Compound, Symmetry, Theory, Result
La3TiAl8, R3m, r²SCAN, shear modulus 44.6 GPa; Young's modulus 111 GPa; Poisson ratio 0.25; density 4.47 g/cm³; hydrostatic bulk modulus 73.6 GPa; universal anisotropy index 0.06
MgSn, Amm2, r²SCAN, "electrons per atom (filled shells, Sn 5s) 1.8; band centre from the Fermi level (filled shells, Sn 5s) -7.04 eV; electrons per atom (filled shells, Sn 5p) 3.2; band centre from the Fermi level (filled shells, Sn 5p) -2.92 eV"